Crystal & Space group & System & Method & Result \\
\hline
Bi2 Cs3 O12 V3 & C2/c & (130) facet & DFT-r2SCAN & γ_surf 0.37 J/m² \\
Ca3 Ir1 N3 & Cmcm & - & DFT-r2SCAN & rms Fermi velocity 1.76 10⁵ m/s; ħω_p,a 1.78 eV; plasma frequency along the b axis 0.69 eV; plasma frequency for light polarized along c 1.77 eV \\
Ge1 Mg2 Te4 & I-42m & - & Meep, on r2SCAN with the gap of HSE06 & wire-grid polarizer extinction ratio at 248 nm 45.4 dB; wire-grid transmittance T at λ = 248 nm 37 % \\
O8 W3 Zn2 & P6_3mc & - & DFT-HSE06 & calculated band gap Eg 3.01 eV \\
C6 Cu3 Ge2 Li4 & P321 & - & DFT-r2SCAN & formation energy -0.12 eV/atom \\
Nb3 W1 & Pmma & (101) facet & DFT-r2SCAN & γ_surf 2.76 J/m² \\
Li4Bi3 & Immm & - & DFT-r2SCAN & smallest principal value of ħω_p 4.31 eV; median-to-maximum ratio of the plasma frequencies along the three principal axes 0.57; solar absorption efficiency of a flat surface 33 %; light transmittance τv of a layer of thickness 10 nm under daylight illumination 39 %; quasi-static Q_LSPR (−ε1/ε2) at 633 nm 0.47; reflectance at 633 nm 53 % \\
As3 Hg2 P1 & P2_1 & - & AMSET without the carriers' screening of phonons (r2SCAN's bands fitted to HSE06's, with spin-orbit coupling) & μh (AMSET, 600 K) 16 cm² V⁻¹ s⁻¹; AMSET-calculated p-type power factor maximized over carrier concentration at 600 K 16.2 μW/(cm K²); AMSET-predicted Seebeck coefficient α at nh = 10¹⁹ cm⁻³ and T = 600 K 456 μV/K; p-type zT_max at 600 K for an assumed κ_lat 0.74; AMSET hole mobility along the second-best axis at 600 K 15 cm² V⁻¹ s⁻¹; polar optical phonon scattering rate of holes in the pure crystal at 600 K 114.1 per ps \\